Calculated properties

According to r²SCAN, SrIr2Si2 (space group I4/mmm) has a phonon-limited resistivity at 300 K of 15.3 μΩ cm. At the r²SCAN level, PtGaO2 (space group R-3m) shows a phonon-limited resistivity at 300 K of 6.0 μΩ cm. At the r²SCAN level, K3H (space group P-3m1) shows a phonon-limited resistivity at 300 K of 11.9 μΩ cm. At the r²SCAN level, SrZnAl2Si (space group I4mm) shows a phonon-limited resistivity at 300 K of 29.8 μΩ cm. According to r²SCAN, LiRuAl2 (space group Fm-3m) has a phonon-limited resistivity at 300 K of 12.4 μΩ cm. According to r²SCAN, BaCo2In6Ga3 (space group P6/mmm) has a phonon-limited resistivity at 300 K of 19.3 μΩ cm. According to r²SCAN, La2MgCu2 (space group Cmmm) has a phonon-limited resistivity at 300 K of 56.8 μΩ cm. At the r²SCAN level, CaNiAl9 (space group P6_3/mmc) shows a phonon-limited resistivity at 300 K of 16.3 μΩ cm. At the r²SCAN level, ThPa3Co4Sn4 (space group P-43m) shows a phonon-limited resistivity at 300 K of 221.0 μΩ cm. At the GGA-PBEsol level, CaGaN (space group P4/nmm) shows a phonon-limited resistivity at 300 K of 13.5 μΩ cm. At the GGA-PBEsol level, La2IrI (space group P6_3/mmc) shows a phonon-limited resistivity at 300 K of 46.4 μΩ cm. At the GGA-PBEsol level, LaZnGe (space group P-6m2) shows a phonon-limited resistivity at 300 K of 82.5 μΩ cm.